{"formula": "Fe2CoPt3(110)", "sg": "P2/m, monoclinic", "case": "t_film = 9.2 Å", "xc": "HSE", "remark": "doubtful: it includes the strain energy of another functional's geometry", "surface energy [J/m²]": 1.90}